* Me-amd* + NH3* → HMe-amd* + NH2* on the Ir(111) surface, HMe-amd: N,N'-dimethylacetamidine, Me-amd: N,N'-dimethylacetamidinate: harmonic transition-state theory on RPBE//rev-vdW-DF2 log10 of the forward rate constant in s⁻¹ at 200 °C, per site at unit coverages -1.6, log10 of the forward rate constant in s⁻¹ at 300 °C, per site at unit coverages 0.4, log10 of the forward rate constant in s⁻¹ at 400 °C, per site at unit coverages 1.9, log₁₀(k_−1/s⁻¹), reverse step, per site with θ = 1 for each reacting adsorbate, T = 300 °C 10.7
* phosphosilicate glass with one P to eight Si (modelled as Si32P4O74), reaction P=O + H2O → P(OH)-OH of one molecule with one P=O bond, at one 1.45 Å bond picked as typical, with the attacked P bonded to O at 1.45, O at 1.55, O at 1.55 and O at 1.59 Å, and the double bond's O to 1 P: r²SCAN+rVV10 (remark: not checked against measurements; the glass is a bond-switching model) pre-reactive complex energy relative to the separated reactants (free molecule and empty glass) -0.60 eV